PBE+D3(BJ) gives a sheet of 2H-VS<sub>2</sub> [No. 194] (1 layer) a maximum spin magnetic moment on a single atom of 0.858 μ_B. DFT (PBEsol) gives a neutral Ge vacancy (site 1 of 3) in Ge3Si3N8 [Pm] (28-atom cell) a maximum spin magnetic moment on a single atom of 0.647 μ_B. optB88-vdW gives a neutral interstitial H atom in antifluorite Li<sub>2</sub>S (48-atom cell) (remark: doubtful: differences from other cells or methods may come from unequal k-meshes, smearings or other settings) a maximum spin magnetic moment on a single atom of 0.271 μ_B. DFT (r2SCAN) gives Mn<sub>4</sub>MgO<sub>6</sub> [No. 2] a maximum spin magnetic moment on a single atom of 3.798 μ_B.